DFT results

| formula | symmetry | case | method | remark | result |
|---|---|---|---|---|---|
| FeRhCu2(100) surface | #119 | 3.7 Å slab | PBEsol | doubtful | spin polarization near the Fermi level 15.51 % |
| PtNiCu2 | #119 | Co substitutional on Cu (site 1 of 2), Co doping level: 6.25% | r²SCAN | - | spin polarization near the Fermi level -52.15 %; maximum site-projected spin moment 2.041 μB |
| NiO | #225 | - | r²SCAN | not the ground state; doubtful | spin polarization near the Fermi level 42.11 % |
| A15 V3Au | Pm-3n | Re substituting for V, 1 in 24 | r²SCAN | doubtful | spin polarization near the Fermi level 22.77 %; net μ_spin per cell 10.52 μB; maximum site-projected spin moment 1.255 μB |
| Ni2AuZn | - | thin (100)-oriented layer, roughly 8 angstroms thick, using the ordered phase's crystallographic axes, outermost gold atoms replaced by silver | HSE06 | doubtful: the run may have ended in a false, metastable or unconverged electronic or spin state | spin polarization near the Fermi level -8.65 % |
| MoFe2Pt3(110) surface | #123 | 3.8 Å slab | HSEsol | - | spin polarization near the Fermi level -35.95 %; maximum site-projected spin moment 3.600 μB |
| fluorite-type PtSn2 | Fm-3m | Cr substituting for Pt, 1 in 8 | PBEsol | doubtful | spin polarization near the Fermi level -5.48 % |
| NbCo2Te3 | #11 | two-dimensional structure, number of layers: 1 | LDA | doubtful: differences from other cells or methods may come from unequal k-meshes, smearings or other settings | spin polarization near the Fermi level -45.15 % |
| ScPdNi2 | #123 | Au substitutional on Pd, sublattice concentration 1/8 | r²SCAN | doubtful: the average over energy may be far from the value at the Fermi level itself, and can even change the other way | spin polarization near the Fermi level -55.20 % |
| MnAuCuAl | F-43m | (110) surface, 4.3 Å film | r²SCAN | doubtful | spin polarization near the Fermi level -12.46 % |
| Mg2MnPd3 | P-3m1 | (10-10) surface, 3.8 Å film | r²SCAN | not the ground state | spin polarization near the Fermi level -8.66 % |
| alpha-Sn | - | substitutional Mo, sublattice concentration 1/32 | PBEsol | doubtful | spin polarization near the Fermi level -9.53 % |